Simulation summary

DFT-LDA run on orthorhombic ordered In0.8Ga0.2N(100) surface (space group Imm2), film 6.9 angstroms in thickness finished: ionisation energy = 5.56 eV
vdW-DF-cx run on tetragonal Rb2MgCl2Br2(100) surface (space group I4/mmm), film 10.0 angstroms in thickness finished: ionisation energy = 5.40 eV
r2SCAN+SOC run on monoclinic BaPdO3(100) surface (space group C2/m), film 9.7 angstroms in thickness finished: ionisation energy = 3.97 eV
HISS run on orthorhombic ordered Sc0.5In0.5N(010) surface (space group Pmma), film 8.1 angstroms in thickness finished: ionisation energy = 4.31 eV
r²SCAN run on tetragonal Cd2GeSe4(101) surface (space group I-42m), film 15.7 angstroms in thickness finished: ionisation energy = 6.10 eV
r2SCAN+SOC run on rhombohedral Lu2O3(0001) surface (space group R-3c), film 9.8 angstroms in thickness finished: ionisation energy = 3.16 eV
mTASK run on tetragonal CaAl2Se4(100) surface (space group I422), film 3.7 angstroms in thickness finished: ionisation energy = 6.35 eV
GGA-PBEsol run on Sc2S3, free-standing 2D crystal finished: ionisation energy = 6.94 eV
r2SCAN+rVV10 run on monoclinic Pb2Sn4S3Se3(110) surface (space group P2/m), film 7.2 angstroms in thickness finished: ionisation energy = 4.99 eV
r2SCAN+D3(BJ) run on monoclinic ordered W0.2Mo0.8S2 (space group Cm), free-standing 2D crystal, 1L nanosheet finished: ionisation energy = 6.09 eV
HLE16 run on monoclinic KZrSe2F(010) surface (space group P21/m), film 3.8 angstroms in thickness finished: ionisation energy = 7.02 eV
HSE run on monoclinic Sr2ZnNBi(010) surface (space group P21/m), film 4.2 angstroms in thickness finished: ionisation energy = 2.70 eV
r²SCAN run on monoclinic BiTaO4(010) surface (space group Cm), film 5.9 angstroms in thickness finished: ionisation energy = 5.74 eV
r²SCAN run on orthorhombic HgZn2S2Te(100) surface (space group Imm2), film 8.0 angstroms in thickness finished: ionisation energy = 5.74 eV
GGA-PBEsol run on TlTaF6 (space group R-3m), (11-20) surface, 3.9 Å film finished: ionisation energy = 8.73 eV
r2SCAN+D3(BJ)-ATM run on monoclinic Ca2V2O7(110) surface (space group C2/m), film 5.6 angstroms in thickness finished: ionisation energy = 7.12 eV